First-principles data

transition state of the gas-phase protolysis SiH3N(CH3)2 + HN(CH3)2 → SiH2(N(CH3)2)2 + H2, singlet path
functional: ωB97X-D3(BJ)
Si-H distance (breaking bond): 1.96 Å
Si-H Mayer bond order (breaking bond): 0.42
H-N distance (breaking bond): 1.23 Å
H-N Mayer bond order (breaking bond): 0.43
Si-N distance (forming bond): 1.87 Å
Si-N Mayer bond order (forming bond): 0.69

second transition state in the aqueous cleavage of the Si-H bond of SiH(SiH3)(OH)-H (a cluster model of silicon) by F⁻, 3 further explicit waters, etchant at 1 mol/L, associative path; at this point: Si-H breaks and 2 H transfers
functional: B3LYP-D4/C-PCM
Si-H distance (bond to the leaving group): 2.042 Å
magnitude of the imaginary frequency: 913 cm-1